Calculated properties

Compound; Space group; Functional; Result; experimental value
CaMg2GaN3; P63/mmc; DFT (r2SCAN); "crystallographic density D_x 3.78 g/cm3; E_hull (compound itself excluded from the hull) 98 meV atom⁻¹; cohesive energy 4.05 eV atom⁻¹"; -
orthorhombic TeSeO4; #46; DFT (r2SCAN); "crystallographic density D_x 4.76 g/cm3; E_hull (compound itself excluded from the hull) -11 meV atom⁻¹; cohesive energy 3.59 eV atom⁻¹"; TeSeO4 (Cc): density = 4.927 g/cm³ (X-ray diffraction)
tetragonal CoGa3; #136; DFT (r2SCAN); "crystallographic density D_x 7.28 g/cm3; E_hull (compound itself excluded from the hull) -31 meV atom⁻¹; cohesive energy 3.50 eV atom⁻¹; electronic density of states at the Fermi level N(E_F) 0.20 per eV per atom"; -
orthorhombic NaHoTi2O6; #31; DFT-PBEsol; crystallographic density D_x 5.84 g/cm3; -
C2HN3; Cc; DFT (r2SCAN); "crystallographic density D_x 3.32 g/cm3; E_hull (compound itself excluded from the hull) 411 meV atom⁻¹; cohesive energy 5.00 eV atom⁻¹"; -
hexagonal bismuth(III) fluoride; #194; DFT (r2SCAN); "crystallographic density D_x 8.57 g/cm3; E_hull (compound itself excluded from the hull) 40 meV atom⁻¹; cohesive energy 3.80 eV atom⁻¹"; BiF3 (phase not stated): density = 8.3 g/cm³, cohesive energy = 3.47 eV per atom (heats of formation)
triclinic Hg3SnF6; #2; r²SCAN+rVV10; "crystallographic density D_x 8.08 g/cm3; E_hull (compound itself excluded from the hull) -15 meV atom⁻¹; cohesive energy 3.06 eV atom⁻¹"; -
tetragonal Cd2GeSiAs4; #82; r²SCAN+rVV10; "crystallographic density D_x 5.34 g/cm3; E_hull (compound itself excluded from the hull) 0 meV atom⁻¹; cohesive energy 3.13 eV atom⁻¹"; -
CsCo4P3; P4mm; DFT-PBEsol; "crystallographic density D_x 6.02 g/cm3; electronic density of states at the Fermi level N(E_F) 0.49 per eV per atom"; -
monoclinic WMoO6; #6; r²SCAN+D4; "crystallographic density D_x 6.24 g/cm3; E_hull (compound itself excluded from the hull) 51 meV atom⁻¹"; -
tetradymite Bi2Te2S; #166; DFT (r2SCAN); "crystallographic density D_x 7.03 g/cm3; E_hull (compound itself excluded from the hull) -10 meV atom⁻¹; cohesive energy 2.74 eV atom⁻¹"; density = 7.3 g/cm³ (tetradymite, natural mineral)
trigonal SrAlSiH; #156; DFT (r2SCAN); "crystallographic density D_x 3.12 g/cm3; E_hull (compound itself excluded from the hull) -54 meV atom⁻¹; cohesive energy 3.62 eV atom⁻¹"; -